Compound	Symmetry	Theory	Remark	Energy relative to the composition-weighted average of ZrIr$_3$Ge$_4$ and HfIr$_3$Ge$_4$ in their Pm forms [meV atom⁻¹]
Ge$_8$HfIr$_6$Zr	Cm	SCAN+rVV10	doubtful: it includes the strain energy of another functional's geometry	0.288